Calculated properties

| Formula | Symmetry | Theory | Remark | Result |
|---|---|---|---|---|
| In2GaP3 | C2/m, No. 12 | PBEsol | - | average nearest-neighbor distance at the 8-coordinate P site 2.929 angstrom |
| HfCo2NiSi5 | P3m1 | PBEsol | - | average DOS within approximately ±0.2 eV of the Fermi level 0.395 states/eV per atom |
| NpH3 | P-3m1, No. 164 | r2SCAN | - | average DOS within approximately ±0.4 eV of the Fermi level 0.446 states/eV per atom |
| TaGe2 | P4/nmm, No. 129 | optB86b-vdW | - | ΔEf -0.15 eV atom⁻¹ |
| W4Cr3ReSn4 | Amm2, No. 38 | HSE06 | - | cell volume per atom 17.2 Å³ per atom |
| Ta3WS6 | R3, No. 146 | r2SCAN | - | average DOS within approximately ±0.2 eV of the Fermi level 0.511 states/eV per atom |
| VFe | P4/nmm, No. 129 | MS2 | doubtful: it includes the strain energy of another functional's geometry | ΔEf -0.14 eV atom⁻¹ |
| Zn3Y2O6 | R3m, No. 160 | r2SCAN | - | average electron effective mass 0.33 m₀ |
| Cd7S5Se2 | C2/m, No. 12 | MACE-MPA-0 (machine-learned potential) | - | lowest zone-centre optic mode frequency (negative when imaginary) 30.83 1/cm |
| BaSiP2O8 | C2/m, No. 12 | DD-r2SCANH | - | calculated smallest direct gap 9.512 eV |
| Cd5ZnSSe5 | P3m1, No. 156 | AM05 | - | calculated band gap 0.71 eV |
| ScNb3Co8 | R3m, No. 160 | MACE-MPA-0 (machine-learned potential) | - | Voigt–Reuss–Hill shear modulus 64.12 GPa; polycrystalline Young's modulus (Hill) 173.3 GPa; c11 282.1 GPa; c12 152.1 GPa; c13 146.4 GPa; c33 295.0 GPa |
| TaCo2 | Cmmm, No. 65 | PBEsol | - | ΔEf -0.27 eV atom⁻¹ |
| LaAuS2 | Pc, No. 7 | optPBE-vdW | - | ΔEf -1.51 eV atom⁻¹ |
| SiCl3 | R-3 | rev-vdW-DF2 | - | Voigt–Reuss–Hill shear modulus 4.51 GPa; polycrystalline Young's modulus (Hill) 11.42 GPa; c11 17.86 GPa; c12 4.44 GPa; c13 2.03 GPa |
| Rb2Na2Cu2SbP | Pm, No. 6 | B1WC | - | calculated band gap 1.02 eV |